Computed values

According to r2SCAN meta-GGA, the Si<sub>0.5</sub>Ge<sub>0.5</sub>/Si(110) heterostructure with an interfacial Ge or Si atom replaced by Zn (sheet concentration of 0.6×10¹⁴ atoms/cm²) (remark: the alloy is an ordered stand-in) has an energy of segregation from the silicon interior to the interface of -0.47 eV and an interfacial segregation energy relative to bulk Si<sub>0.5</sub>Ge<sub>0.5</sub> of 0.03 eV.

According to r²SCAN with HSE06 band edges, a crystalline Cu/amorphous Al<sub>2</sub>O<sub>3</sub> stack, with 2 interfacial O atoms per nm² (remark: a learned potential made the glass; doubtful) has a Φ<sub>Bp</sub> of 3.353 eV.

According to r²SCAN+rVV10, F-43m InAs(110) on I-42d CuInTe2(110) (remark: this method missed its lab check) has a conduction band offset ΔE<sub>c</sub> (positive if lower in CuInTe<sub>2</sub>) of -0.75 eV.

At the r2SCAN meta-GGA level, a film of TiSe on 4H-SiC (0001) shows a specific interfacial energy of 1.87 J/m2.

According to r²SCAN+rVV10, orthorhombic InGaN<sub>2</sub> (010) [wurtzite (10-10)] on an orthorhombic AlInN<sub>2</sub> (010) [wurtzite (10-10)] substrate has a work of separation (WoS) of 3.81 J/m2, a d<sub>min</sub> (film–substrate) of 2.15 Å and an interface dipole of 0.11 eV.

According to HSE06 + spin-orbit coupling, an In<sub>0.8125</sub>Al<sub>0.1875</sub>As<sub>0.875</sub>Sb<sub>0.125</sub>/In<sub>0.8125</sub>Ga<sub>0.1875</sub>As<sub>0.875</sub>Sb<sub>0.125</sub> heterostructure grown on GaSb(001) has a conduction band offset ΔE<sub>c</sub> (positive if lower in In<sub>0.8125</sub>Al<sub>0.1875</sub>As<sub>0.875</sub>Sb<sub>0.125</sub>) of -0.207 eV, a valence band offset ΔE<sub>v</sub> (positive if lower in In<sub>0.8125</sub>Ga<sub>0.1875</sub>As<sub>0.875</sub>Sb<sub>0.125</sub>) of -0.099 eV, a theoretical band gap E<sub>g</sub> of In<sub>0.8125</sub>Al<sub>0.1875</sub>As<sub>0.875</sub>Sb<sub>0.125</sub> of 0.447 eV and a theoretical band gap E<sub>g</sub> of In<sub>0.8125</sub>Ga<sub>0.1875</sub>As<sub>0.875</sub>Sb<sub>0.125</sub> of 0.141 eV.

According to r²SCAN+rVV10, cubic ScPt<sub>3</sub> (111) on a hexagonal BN (0001) substrate (remark: this method failed a lab check: work of separation) has a work of separation (WoS) of 0.55 J/m2.

According to r²SCAN+rVV10 with HSE06 band edges, TiAl (101) bonded to Pb-terminated tetragonal perovskite-structured PbTiO<sub>3</sub> (100) has a Φ<sub>Bn</sub> of 0.98 eV.

According to r2SCAN meta-GGA, Se in place of Si at the interface of C54-TiSi2(111) on Si(001) (0.56×10¹⁴ per cm²) (remark: an idealized interface; this method failed its lab check) has an energy of segregation from the silicon interior to the interface of -2.02 eV, a segregation energy from bulk C54-TiSi<sub>2</sub> of -0.69 eV and a change in n-type Schottky barrier height (doped − undoped) of 0.01 eV.

According to r²SCAN with HSE06 band edges, a film of Nb<sub>6</sub>C<sub>5</sub> on GaN (000-1) (remark: this method failed its lab check) has a Φ<sub>Bn</sub> of 0.84 eV and a Φ<sub>Bp</sub> of 2.32 eV.

According to HSE06 hybrid DFT, the cubic SrTiO<sub>3</sub> (100)/cubic Ge (100) heterojunction (remark: this method missed its lab check) has a valence band offset ΔE<sub>v</sub> (positive if lower in Ge) of -2.98 eV and a conduction band offset ΔE<sub>c</sub> (positive if lower in Ge) of -0.38 eV.

According to r²SCAN+rVV10, α-Al (110) on a cubic Ag<sub>2</sub>O (110) substrate has a d<sub>min</sub> (film–substrate) of 1.80 Å and an interface dipole of 0.08 eV.

According to r2SCAN meta-GGA, a film of TaPd<sub>3</sub> on SiGe (110) has a specific interfacial energy of 0.16 J/m2.

At the r²SCAN+rVV10 with HSE06 band edges level, the rhombohedral MgPSe<sub>3</sub> (0001)/orthorhombic CaB<sub>2</sub>O<sub>4</sub> (001) heterojunction shows a valence band offset ΔE<sub>v</sub> (positive if lower in CaB<sub>2</sub>O<sub>4</sub>) of 0.54 eV and a conduction band offset ΔE<sub>c</sub> (positive if lower in CaB<sub>2</sub>O<sub>4</sub>) of -3.68 eV.

At the r²SCAN with HSE06 band edges level, a film of SrSi on Si (111) (remark: this method failed its lab check) shows a Φ<sub>Bn</sub> of 0.68 eV and a Φ<sub>Bp</sub> of 0.44 eV.

According to r²SCAN+rVV10, cubic SiC<sub>2</sub>N<sub>4</sub> (110) on a cubic Cu<sub>3</sub>VS<sub>4</sub> (110) substrate has a work of separation (WoS) of 0.14 J/m2, a d<sub>min</sub> (film–substrate) of 1.90 Å and an interface dipole of 0.14 eV.

According to r²SCAN+rVV10, W(110) on Zr-ended SrZrO3(010) (orthorhombic perovskite structure) has an interfacial spacing d of 2.13 Å.

At the r2SCAN meta-GGA level, a Lu<sub>3</sub>Mo/amorphous Al<sub>2</sub>O<sub>3</sub> stack (remark: a learned potential made the glass) shows a vacuum WF of the gate electrode with the dielectric removed of 2.968 eV and an unrelaxed W<sub>sep</sub> of 3.460 J/m2.

According to r²SCAN+rVV10, trigonal Sb<sub>2</sub>Te (0001) on a hexagonal CuAlO<sub>2</sub> (10-10) substrate has a d<sub>min</sub> (film–substrate) of 2.66 Å and an interface dipole of 0.02 eV.

At the r²SCAN+rVV10 level, hexagonal Mo<sub>2</sub>GaC (0001) on an orthorhombic GeAsSe (001) substrate (remark: this method failed a lab check: work of separation) shows a work of separation (WoS) of 2.12 J/m2.

According to r²SCAN+rVV10, P-3m1 CaMg2Sb2(0001) on Fd-3m MgAl2O4(100) has a d<sub>min</sub> (film–substrate) of 1.92 Å.

According to r²SCAN+rVV10 with HSE06 band edges, R-3 La4Ti3O12(10-14) on Cmcm Ta3N5(110) has a valence band offset ΔE<sub>v</sub> (positive if lower in Ta<sub>3</sub>N<sub>5</sub>) of -2.24 eV and a conduction band offset ΔE<sub>c</sub> (positive if lower in Ta<sub>3</sub>N<sub>5</sub>) of 0.02 eV.

According to r²SCAN+rVV10, hexagonal Ta<sub>2</sub>GaC (0001) on a hexagonal Zr (0001) substrate has a work of separation (WoS) of 4.54 J/m2, a d<sub>min</sub> (film–substrate) of 3.04 Å and a work function difference (Ta<sub>2</sub>GaC minus Zr) of 0.63 eV.

According to dielectric-dependent PBE0, an amorphous Sr<sub>0.7</sub>Ga<sub>0.3</sub>O<sub>1.15</sub> gate dielectric on Ge (remark: a learned potential made the glass; this method failed its lab check) has a theoretical E<sub>g</sub>,ins of 4.996 eV.